DFT results

Within LDA, perovskite SrTiO3 ((111) film clamped to the lattice of SrVO3, space group P-1, pseudocubic axes a ≤ b ≤ c, single domain at 0 K and fixed strain) (remark: the same calculation in r2SCAN+rVV10 missed its lab check; functionals disagree over twofold along one direction; omits the quantum motion that keeps real SrTiO3 non-polar) is found to have a smallest principal value of the zero-frequency dielectric tensor of 149, an intermediate principal static dielectric constant of 186 and a static dielectric constant εs (largest principal component) of 236. the perovskite modification of BiScO3 (stress-free, space group R3c, pseudocubic axes a ≤ b ≤ c, single domain at 0 K and fixed strain) was studied in r²SCAN+rVV10 with PBEsol's Born charges and ε∞ (remark: not checked against measurements; the cell is polar, so this may be a frozen ferroelectric's response), where its smallest principal value of the zero-frequency dielectric tensor equals 28.4, its intermediate principal static dielectric constant equals 49.4 and its static dielectric constant εs (largest principal component) equals 49.8. Within LDA, the layered Ruddlesden-Popper perovskite Sr4Ti3O10 ((001) film at -1% biaxial strain, space group Cmce, the ideal Ruddlesden-Popper cell's axes a ≤ b, single domain at 0 K and fixed strain) (remark: the same calculation in r2SCAN+rVV10 missed its lab check) is found to have a smallest principal value of the zero-frequency dielectric tensor of 40.0, an intermediate principal static dielectric constant of 103 and a static dielectric constant εs (largest principal component) of 106. Within LDA, perovskite PbTiO3 ((001) film at +1% biaxial strain, space group Amm2, pseudocubic axes a ≤ b, single domain at 0 K and fixed strain) (remark: the same calculation in r2SCAN+rVV10 missed its lab check; the cell is polar, so this may be a frozen ferroelectric's response) is found to have a smallest principal value of the zero-frequency dielectric tensor of 36.0, an intermediate principal static dielectric constant of 265 and a static dielectric constant εs (largest principal component) of 467. anatase TiO2 with 2 B for Ti and 1 O vacancy in 12 formula units (lowest arrangement found, stress-free, space group P1, the ideal anatase cell's axes a ≤ b, single domain at 0 K and fixed strain) was studied in PBEsol (remark: the same calculation in r2SCAN+rVV10 missed its lab check; the cell is polar, so this may be a frozen ferroelectric's response), where its smallest principal value of the zero-frequency dielectric tensor equals 19.8, its intermediate principal static dielectric constant equals 36.2 and its static dielectric constant εs (largest principal component) equals 39.1. Within r²SCAN+rVV10 with PBEsol's Born charges and ε∞, defective SrTiO3 in the perovskite structure with 1 O vacancy and 2 Ti-site Y per 4 f.u. (lowest arrangement found, stress-free, space group Pm, pseudocubic axes a ≤ b ≤ c, single domain at 0 K and fixed strain) (remark: this method missed its lab check; omits the quantum motion that keeps real SrTiO3 non-polar) is found to have a smallest principal value of the zero-frequency dielectric tensor of 16.5, an intermediate principal static dielectric constant of 19.1 and a static dielectric constant εs (largest principal component) of 26.3. Within r²SCAN+rVV10 with PBEsol's Born charges and ε∞, a rutile (100) TiO2/SnO2 SL (1 and 1 cation planes in turn, stress-free, space group Cmm2, the ideal rutile cell's axes, single domain at 0 K and fixed strain) (remark: this method missed its lab check; the cell is polar, so this may be a frozen ferroelectric's response; undoped rutile TiO2 comes out much too soft) is found to have a smallest principal value of the zero-frequency dielectric tensor of 18.1, an intermediate principal static dielectric constant of 25.0 and a static dielectric constant εs (largest principal component) of 61.5. Within r²SCAN+rVV10 with PBEsol's Born charges and ε∞, the perovskite modification of NdGaO3 (stress-free, space group Pnma, pseudocubic axes a ≤ b ≤ c, single domain at 0 K and fixed strain) is found to have a smallest principal value of the zero-frequency dielectric tensor of 19.4, an intermediate principal static dielectric constant of 20.7 and a static dielectric constant εs (largest principal component) of 20.7. a rocksalt MgO/BeO (110) superlattice (5 and 1 cation planes in turn, stress-free, space group Pm, pseudocubic axes a ≤ b, single domain at 0 K and fixed strain) was studied in LDA (remark: not checked against measurements; r2SCAN+rVV10 misses the rise in permittivity seen in real (Be,Mg)O films), where its smallest principal value of the zero-frequency dielectric tensor equals 8.66, its intermediate principal static dielectric constant equals 9.03 and its static dielectric constant εs (largest principal component) equals 10.1. La/Al co-doped SrTiO3 perovskite (2 La replacing Sr and 2 Al replacing Ti per 8 f.u.) (one quasi-random cell, stress-free, space group Amm2, pseudocubic axes a ≤ b ≤ c, single domain at 0 K and fixed strain) was studied in LDA (remark: the same calculation in r2SCAN+rVV10 missed its lab check; functionals disagree on whether it's polar; omits the quantum motion that keeps real SrTiO3 non-polar), where its smallest principal value of the zero-frequency dielectric tensor equals 73.3, its intermediate principal static dielectric constant equals 105 and its static dielectric constant εs (largest principal component) equals 186. Within r²SCAN+rVV10 with PBEsol's Born charges and ε∞, anatase-phase TiO2 in which 1 La and 1 Sb replace Ti atoms in a cell of 8 formula units (lowest arrangement found, stress-free, space group P1, the ideal anatase cell's axes a ≤ b, single domain at 0 K and fixed strain) (remark: this method missed its lab check; a very soft mode makes the permittivity uncertain along one axis; the cell is polar, so this may be a frozen ferroelectric's response) is found to have a smallest principal value of the zero-frequency dielectric tensor of 19.2, an intermediate principal static dielectric constant of 26.5 and a static dielectric constant εs (largest principal component) of 86.5. TiO2 (rutile) ((111) film strained 50% of the way to the lattice of SnO2, space group Cc, the ideal rutile cell's axes a ≤ b, single domain at 0 K and fixed strain) was studied in PBEsol (remark: the same calculation in r2SCAN+rVV10 missed its lab check; the cell is polar, so this may be a frozen ferroelectric's response; undoped rutile TiO2 comes out much too soft), where its smallest principal value of the zero-frequency dielectric tensor equals 81.9, its intermediate principal static dielectric constant equals 165 and its static dielectric constant εs (largest principal component) equals 510.